Compound	System	Method	Remark	Result
polar orthorhombic ZrO2 (space group 29) with cation-site Ca at 3.12% and compensating O vacancies on 1.56% of the O sublattice	(001) film, -1% biaxial strain, one Zr31CaO63 SQS	r²SCAN+rVV10	-	mean Born dynamical charge of Ca 2.56 e; mean Born dynamical charge of Zr 5.35 e; mean Born dynamical charge of O -2.67 e
wurtzite Al0.75Sc0.25N with Ca on 8.33% of the cation sites and Hf on 8.33% of the cation sites	stress-free, one quasi-random Al28Sc12Hf4Ca4N48 cell	r²SCAN+rVV10	-	average Z*_Born(Ca) for directions perpendicular to c 2.16 e; mean transverse (Born) effective charge Z*T of Ca for displacement and polarization along c 2.23 e; average Z*_Born(N) for directions perpendicular to c -2.78 e; mean transverse (Born) effective charge Z*T of N for displacement and polarization along c -2.97 e
monoclinic P21/c Hf0.5Zr0.5O2 with 6.25% cation-site Ca doping and 3.12% of O sites vacant for charge compensation	film constrained in plane to the (001) net of the polar phase, biaxially strained by 0%, own lowest-energy orientation, alloy modeled by one Hf15Zr15Ca2O62 SQS	r²SCAN+rVV10	-	mean Born dynamical charge of Ca 2.56 e; mean Born dynamical charge of Hf 5.12 e; mean Born dynamical charge of Zr 5.19 e; mean Born dynamical charge of O -2.58 e
polar orthorhombic (Pca21) Hf0.5Zr0.5O2 with Ca on 3.12% of the cation sites and compensating vacancies on 1.56% of the O sites	stress-free, one quasi-random Zr16Hf15CaO63 cell	r²SCAN+rVV10	-	mean Born dynamical charge of Ca 2.54 e; mean Born dynamical charge of Hf 5.22 e; mean Born dynamical charge of Zr 5.30 e; mean Born dynamical charge of O -2.63 e
orthorhombic Pca2_1 ZrO2:Ca (3.12% of cation sites) with compensating vacancies on 1.56% and additional uncompensated vacancies on 1.56% of the O sites	stress-free, Zr31CaO62 SQS supercell, one configuration	r²SCAN+rVV10	-	mean Born dynamical charge of Ca 2.62 e; mean Born dynamical charge of Zr 5.30 e; mean Born dynamical charge of O -2.69 e
monoclinic P21/c HfO2 with 3.12% cation-site Ca doping and 1.56% of O sites vacant for charge compensation	film constrained in plane to the (111) net of the polar phase, biaxially strained by 0%, own lowest-energy orientation, alloy modeled by one Hf31CaO63 SQS	r²SCAN+rVV10	the monoclinic phase is strongly distorted	mean Born dynamical charge of Ca 2.57 e; mean Born dynamical charge of Hf 5.16 e; mean Born dynamical charge of O -2.58 e
tetragonal (P42/nmc) phase of HfO2 doped with Ca on 6.25% of cation sites, with 3.12% of the O sites vacant for charge compensation	film constrained in plane to the (001) net of the polar phase, biaxially strained by -2%, own lowest-energy orientation, alloy modeled by one Hf30Ca2O62 SQS	r²SCAN+rVV10	the tetragonal cell is distorted, and is tetragonal only on average	mean Born dynamical charge of Ca 2.54 e; mean Born dynamical charge of Hf 5.19 e; mean Born dynamical charge of O -2.59 e
monoclinic Hf0.5Zr0.5O2, space group P21/c, with Ca on 6.25% and W on 6.25% of cation sites	stress-free, Hf14Zr14Ca2W2O64 SQS supercell, one configuration	r²SCAN+rVV10	-	mean Born dynamical charge of Ca 2.56 e; mean Born dynamical charge of Hf 5.21 e; mean Born dynamical charge of Zr 5.29 e; mean Born dynamical charge of W 6.84 e; mean Born dynamical charge of O -2.59 e
polar orthorhombic HfO2 (space group 29) with cation-site Ca at 3.12% and compensating O vacancies on 1.56% of the O sublattice	stress-free, Hf31CaO63 SQS supercell, one configuration	r²SCAN+rVV10	-	mean Born dynamical charge of Ca 2.55 e; mean Born dynamical charge of Hf 5.17 e; mean Born dynamical charge of O -2.58 e
monoclinic P21/c Hf0.5Zr0.5O2 with 3.12% cation-site Ca doping and 1.56% of O sites vacant for charge compensation	film constrained in plane to the (111) net of the polar phase, biaxially strained by +3%, own lowest-energy orientation, alloy modeled by one Zr16Hf15CaO63 SQS	r²SCAN+rVV10	-	mean Born dynamical charge of Ca 2.57 e; mean Born dynamical charge of Hf 5.17 e; mean Born dynamical charge of Zr 5.24 e; mean Born dynamical charge of O -2.60 e
monoclinic P21/c HfO2 with 6.25% cation-site Ca doping and 3.12% of O sites vacant for charge compensation	stress-free, Hf30Ca2O62 SQS supercell, one configuration	r²SCAN+rVV10	-	mean Born dynamical charge of Ca 2.51 e; mean Born dynamical charge of Hf 5.07 e; mean Born dynamical charge of O -2.53 e
polar orthorhombic Hf0.25Zr0.75O2 (space group 29) with cation-site Ca at 3.12% and compensating O vacancies on 1.56% of the O sublattice	stress-free, Zr24Hf7CaO63 SQS supercell, one configuration	r²SCAN+rVV10	-	mean Born dynamical charge of Ca 2.55 e; mean Born dynamical charge of Zr 5.32 e; mean Born dynamical charge of Hf 5.27 e; mean Born dynamical charge of O -2.65 e